- AuNi₃In₂ [P-6m2, #187]: GGA-PBEsol density of states within about 0.2 eV of the Fermi energy 0.574 states/eV per atom
- CsCl-type CoFe: GGA-PBE density of states within about 0.2 eV of the Fermi energy 0.724 states/eV per atom, average band velocity magnitude at E_F 3.877 10⁵ m/s, spin polarization ratio near the Fermi energy -57.72 %, maximum spin magnetic moment on a single atom 2.733 μ_B; vs observed: ordered moment = 2.9 μB (for Fe)
- Ti6AlSb [P-6m2], at 7.5 GPa: revTPSS density of states within about 0.2 eV of the Fermi energy 0.983 states/eV per atom
- GeSnO₄ [P-4m2, #115]: MACE-MPA-0 (machine-learned potential) cell volume per atom 11.1 Å^3/atom
- CuLaNb₂O₇ [I-4m2, #119]: SevenNet-l3i5 (machine-learned potential) cell volume per atom 13.7 Å^3/atom
- GeTe [P6₃/mmc, #194]: rev-vdW-DF2 ρ 6.083 g/cm^3, nearest-neighbor distance averaged over all atoms 3.016 angstrom, a-axis lattice constant 4.156 angstrom, cell length c 7.307 angstrom, shortest Ge–X distance (X any atom) 3.016 angstrom; vs observed: GeTe (R3m): density = 6.2 g/cm³ (approximate)
- Ruddlesden-Popper Sr₃Mo₂O₇, -2% equibiaxial strain in (001): RPBE cell volume per atom 13.8 Å^3/atom
- HgZnSSe [R3m, #160], under 2 GPa pressure: GGA-PBE a-axis lattice constant 4.049 angstrom, cell length c 20.47 angstrom, ρ 6.464 g/cm^3, nearest-neighbor distance averaged over all atoms 2.454 angstrom, shortest Zn nearest-neighbour distance 2.424 angstrom, longest Zn–neighbour distance in the first coordination sphere 2.442 angstrom